clean Mo(110) surface, surface Mo atom (bonded to 10 Mo, and to C and Al of the adsorbate; 0.1 Å above the adsorbate-free surface's top heavy atom) beside intact adsorbed AlHMe2, coverage 0.89 per nm²; r2SCAN on r2SCAN+rVV10 geometries (remark: partly dissociated, with a bond stretched by over 18%; at best metastable, as a reacted form is lower); Bader atomic charge q(Mo) in the electronic ground state: 0.03 e; Bader charge of Mo with the core hole (hole charge included): -0.45 e